Calculated properties

transition-state theory on r²SCAN+rVV10 run on hydroxylated α-Al2O3(0001) surface (15.3 bridging OH nm⁻²), reaction O-AlMe2* + H2O → O-AlMe(OH)* + CH4 (co-reactant's ligand exchange; following O-H* + AlMe3 → O-AlMe2* + CH4; the grafted Al is bonded to one O and one OH of the surface), surface cell area 1.37 nm² (remark: this method missed its lab check on barriers) finished: log10 of the reaction rate per free site in s⁻¹ from the gas at 1 Torr and 100 °C = 4.4, log10 of the reaction rate per free site in s⁻¹ from the gas at 1 Torr and 200 °C = 3.7, log10 of the reaction rate per free site in s⁻¹ from the gas at 1 Torr and 300 °C = 3.4, log10 of the reaction rate per free site in s⁻¹ from the gas at 1 Torr and 400 °C = 3.1, log10[k(100 °C)/s⁻¹], starting from the adsorbed state = 5.9, log10[k(200 °C)/s⁻¹], starting from the adsorbed state = 7.1
HISS run on interstitial H near the interface of nitrided SiO2 on 4H-SiC(11-20), 3.8 Å into the 4H-SiC from interface 2, bonded to 1 C + 1 Si at charge +1, bonded to 3 Si at charge -1 (remark: one site in one model; the same calculation in HSE06 missed its lab check) finished: thermodynamic charge-state transition energy (+1/-1) measured from the valence band top of 4H-SiC = 2.16 eV
r²SCAN run on thallium interstitial in hydrogenated silicon nitride glass (SiN:H), 20 at.% hydrogen, total charge +1, EF halfway between the band edges, sample mean over cells with the metal at each cell's lowest-energy site (remark: not checked against measurements; the glass is a bond-switching model; the guest binds to a flaw of the glass in some cells) finished: solution energy relative to bulk Tl = 0.98 eV, solution energy relative to a free Tl atom = -1.11 eV
HISS run on V_O near the a-HfO2/a-In3GaZn2O8 interface, z = 0.7 Å into a-In3GaZn2O8 (z = 0 at interface 2), bonding neighbors: 1 Hf, 3 In, EF = 0 at the a-In3GaZn2O8 VBM, O2 molecules as chemical potential reference (remark: one site in one model; not checked against measurements) finished: ΔEf, charge state +1 = 1.32 eV, ΔEf, charge state 0 = 4.00 eV
LDA run on charge-compensated Y/Sc co-doped polar orthorhombic HfO2 (Pca2_1) with Y on 6.25% and Sc on 6.25% of cation sites and vacancies on 3.12% of O sites, zero stress, one Hf28Y2Sc2O62 SQS supercell, coherent switching, oxygen moving across the cation planes, Pbcm pathway (remark: the same calculation in r2SCAN+rVV10 missed its lab check; real films switch at far lower fields) finished: ideal coercive field from the steepest point of the switching energy profile, forward = 20.2 MV/cm, intrinsic coercive field for backward switching, from the steepest slope of the energy path = 22.4 MV/cm
r²SCAN run on Ru on W's site in amorphous W50Si20N30, mean over sites (remark: a learned potential made the glass) finished: QB(Ru) = 0.02 e, Bader region volume of the Ru atom = 15.5 Å3, magnetic moment of Ru = 0.0 μB, nearest-neighbor distance of Ru = 2.04 angstrom
transition-state theory on HSE06-D3(BJ)//r²SCAN+rVV10 run on amorphous MoO3 with 4.1 OH/nm² (model of the native oxide on Mo), aniline adsorbed, 1.46 nm² surface unit cell (remark: not checked against measurements; an electron probably moves on adsorption; one patch of a glass that a learned potential made; the adsorbed molecule is an ion) finished: kB T² d ln k_des/dT for molecular desorption at 250 °C = 1.25 eV, log10(k_des/s⁻¹) for molecular desorption at 150 °C = 1.6, log10(k_des/s⁻¹) for molecular desorption at 250 °C = 4.5, log10(k_des/s⁻¹) for molecular desorption at 350 °C = 6.4, log10(k_des/s⁻¹) for molecular desorption at 450 °C = 7.8
r²SCAN+rVV10 run on Hf0.5Zr0.5O2 (polar orthorhombic Pca2₁) doped with Zn on 3.12% of the cation sublattice and charge-balanced by vacancies on 1.56% of O sites, (111) thin film under 0% epitaxial strain, equal biaxial, one Zr16Hf15ZnO63 SQS supercell, single-domain, Cartesian 1 along the longest lattice vector of the polar cell, 3 along +P with fluorite as the zero of polarization (remark: not checked against measurements) finished: C44 = 85 GPa, C55 = 83 GPa, C66 = 120 GPa
transition-state theory on r²SCAN+rVV10 run on Si40O70 model of amorphous SiOₓ with x = 1.75, reaction Si-O + H2O → Si-OH + H-O of one molecule with one Si-O bond, single typical site: bond length 1.63 Å, Si under attack with 4 O neighbors, departing O with 2 Si neighbors and a bond angle of 139° (remark: not checked against measurements; the glass is a bond-switching model; the highest of 2 saddles; rough, as the saddle's unstable mode wasn't resolved; a higher saddle may lie on the way; no tunnelling or back reaction) finished: base-10 logarithm of the ZPE-inclusive rate prefactor in s⁻¹ at 900 °C = 11.2
PBE0-D3(BJ) on r²SCAN+rVV10 geometries run on glassy Ta2O5, reaction Ta-O + H2 → Ta-H + H-O of one molecule with one Ta-O bond, at the bond with the lowest-energy activated complex found (remark: barely checked against measurements; a learned potential made the glass; probably about 0.2 eV too low, to judge by coupled cluster on molecules; the search is unsure in glasses with a metal; reducing the cations instead may be far more favourable; the attacked bond doesn't fully break) finished: Ea (from the molecule's lowest state next to the bond) = 0.76 eV
r²SCAN (VASP) run on AlSb (space group No. 216), substitutional Ga on the Al site at the (111) intrinsic stacking fault, in the q = 0 charge state (remark: not checked against measurements; no larger than its uncertainty) finished: change in the fault energy per 1% of sites (of the Al sites, estimated for a dilute random solution) = 0.1 mJ/m²
CCSD(T)//ωB97X-D3(BJ) run on gaseous Mg(O2CH)2, name: bis(formato)magnesium (remark: not checked against measurements; the ion is at best metastable) finished: electron affinity E(optimized neutral) − E(optimized anion) = 0.06 eV, vertical detachment energy of the anion = 1.01 eV